DFT results

Experimentally, BaIF (P4/nmm) has a density of 5.45 g/cm³ (Eu-doped). With optB86b-vdW, we obtain for PbFCl-type barium fluoroiodide a crystallographic density D_x of 5.51 g/cm3 and an energy relative to competing phases of -65 meV per atom.
With DFT-r2SCAN, we obtain for Ti3O (space group P6322) a crystallographic density D_x of 4.89 g/cm3, an energy relative to competing phases of 11 meV per atom, a cohesive energy of 5.74 eV/atom and a DOS(E_F) of 0.81 per eV per atom.
As measured, ReO2 (Pbcn) has a density of 11.4 g/cm³ (orthorhombic, high-temperature form). Calculations on orthorhombic rhenium dioxide with DFT-r2SCAN yield a crystallographic density D_x of 11.61 g/cm3, an energy relative to competing phases of -75 meV per atom and a cohesive energy of 6.05 eV/atom.
Calculations on orthorhombic intermetallic YFe3Co2 (space group Cmmm) with DFT-r2SCAN yield a crystallographic density D_x of 7.19 g/cm3, an energy relative to competing phases of 54 meV per atom, a cohesive energy of 4.70 eV/atom and a DOS(E_F) of 0.55 per eV per atom.
Calculations on TaNi2Be3 (space group P6/mmm) with DFT-r2SCAN yield a crystallographic density D_x of 8.67 g/cm3, a cohesive energy of 5.17 eV/atom and a DOS(E_F) of 0.307 per eV per atom.
With DFT-r2SCAN, we obtain for Fe7PtN (space group I-4m2) a crystallographic density D_x of 9.31 g/cm3, an energy relative to competing phases of 37 meV per atom, a cohesive energy of 4.90 eV/atom and a DOS(E_F) of 0.53 per eV per atom.
With DFT-r2SCAN, we obtain for cubic titanium cobalt hydride (Ti2CoH6) (space group Fm-3m) a crystallographic density D_x of 4.51 g/cm3, an energy relative to competing phases of 111 meV per atom, a cohesive energy of 3.38 eV/atom and a DOS(E_F) of 0.45 per eV per atom.
Calculations on orthorhombic yttrium scandium boride (Y2ScB5) (space group Cmcm) with DFT-PBE yield a crystallographic density D_x of 4.62 g/cm3, a cohesive energy of 6.02 eV/atom and a DOS(E_F) of 0.34 per eV per atom.
Calculations on tetragonal Li7SbS2 (space group I4_1md) with DFT-PBE yield a crystallographic density D_x of 2.35 g/cm3, an energy relative to competing phases of 49 meV per atom and a cohesive energy of 3.03 eV/atom.
Calculations on KVWCl6 (space group P-6) with r²SCAN+U+rVV10 yield a crystallographic density D_x of 3.22 g/cm3 and an energy relative to competing phases of 44 meV per atom.
With r²SCAN+U, we obtain for orthorhombic chromium vanadium bromide (CrVBr6) (space group Fdd2) a crystallographic density D_x of 4.28 g/cm3 and an energy relative to competing phases of 7 meV per atom.
Calculations on cubic intermetallic ZnGaAl6 (space group Fm-3m) with DFT-r2SCAN yield a crystallographic density D_x of 3.89 g/cm3, an energy relative to competing phases of 49 meV per atom, a cohesive energy of 3.18 eV/atom and a DOS(E_F) of 0.30 per eV per atom.
Experiment gives Ni2SiO4 (Fd-3m) a density of 5.35 g/cm³ (spinel, 298 K, X-ray). Calculations on cubic nickel orthosilicate (Ni2SiO4) (space group Fd-3m) with DFT-r2SCAN yield a crystallographic density D_x of 5.35 g/cm3, an energy relative to competing phases of 4 meV per atom and a cohesive energy of 5.58 eV/atom.
Calculations on MgCr2O7 (space group Pm) with DFT-PBE yield a crystallographic density D_x of 1.35 g/cm3 and a cohesive energy of 5.09 eV/atom.
Calculations on Mn6RhAl3 (space group R-3m) with DFT-r2SCAN yield a crystallographic density D_x of 6.01 g/cm3, a cohesive energy of 3.89 eV/atom and a DOS(E_F) of 0.63 per eV per atom.
Calculations on Cs3NiO2(O2)2 (space group P-1) with r²SCAN+U yield a crystallographic density D_x of 3.87 g/cm3 and an energy relative to competing phases of 16 meV per atom.